Calculated properties

Q: What does r²SCAN give for Ag<sub>2</sub>GaGeO<sub>6</sub>Y (space group #5)?
A: The computed smallest direct gap is 1.835 eV.

Q: What does r²SCAN give for Bi<sub>2</sub>CdKMgNa (space group #25)?
A: The formation energy per atom is -0.5 eV/atom.